Calculated properties

formula, space group, functional, density of states within about 0.2 eV of the Fermi level [states/eV per atom]
Nb1 O6 Pb1 Sn1 Zr1, "Imm2, orthorhombic", SCAN, 0.253